First-principles data

Calculations on orthorhombic YRh5Sb2 (#71) with DFT-r2SCAN yield a CIELAB lightness of 83, an a* (CIELAB colour) of -4, a b* coordinate in CIELAB colour space of 9 and a C*ab of 9. Calculations on cubic La12Ni6Sn (#204) with DFT-r2SCAN yield a real dielectric function ε1(633 nm) of -3.5 and an absorptive part ε2 of the complex permittivity for 633 nm light of 17. With DFT-r2SCAN, we obtain for tetragonal Tm2MgGe2 (#127) a Vzz at the Mg nucleus of -0.33 ×10²¹ V/m², a η of the EFG at Mg of 0.00, a magnitude of the Mg quadrupole coupling constant of 1.60 MHz, a highest Mg NQR frequency of 0.481 MHz, a Vzz at the Ge nucleus of 9.85 ×10²¹ V/m² and a η of the EFG at Ge of 0.76. With r2SCAN+U, we obtain for monoclinic NiMn3(PO4)4 (#6) a local magnetic moment on Ni of 1.64 μB.